Simulation summary

compound & system & theory & remark & transition level above valence band of 4H-SiC (+2/0) [eV] \\
\hline
C vacancy near the interface of SiO2 on 4H-SiC(11-20) & 0.8 Å into the 4H-SiC from interface 2, at a site bonded to 1 O + 3 Si & TASK & one site in one model; the defect moves or rebonds away from this site; includes a wider rearrangement of the stack; the same calculation in HSE06 missed its lab check & 1.88 \\